Calculated properties

compound	symmetry	method	result
InV4C2P	P-6m2	DFT (r2SCAN)	interband ε2 at 3 eV 15; interband ε2 at 5 eV 13
RhRu2V3	P4/mmm	DFT (r2SCAN)	interband ε2 at 0.5 eV 88; interband ε2 at 0.75 eV 55; interband ε2 at 1 eV 41; interband ε2 at 1.25 eV 32; interband ε2 at 1.5 eV 31; interband ε2 at 2 eV 29
SnGa2Sc	P4/mmm	DFT (r2SCAN)	interband ε2 at 3 eV 15; interband ε2 at 5 eV 7.9
InAuMg6	P-6m2	DFT (r2SCAN)	interband ε2 at 3 eV 7.8; interband ε2 at 5 eV 1.6
Mg2TlIn	R-3m	DFT (r2SCAN)	interband ε2 at 3 eV 8.6; interband ε2 at 5 eV 1.5
Mg2Pd3Si2	R3m	DFT (r2SCAN)	interband ε2 at 0.5 eV 66; interband ε2 at 0.75 eV 38; interband ε2 at 1 eV 22; interband ε2 at 1.25 eV 17; interband ε2 at 1.5 eV 17; interband ε2 at 2 eV 7.7
Sc4GaGeN2	P-6m2	DFT (r2SCAN)	interband ε2 at 3 eV 9.4; interband ε2 at 5 eV 8.7
Hf3Te2	I4/mmm	r2SCAN+rVV10	interband ε2 at 3 eV 12; interband ε2 at 5 eV 12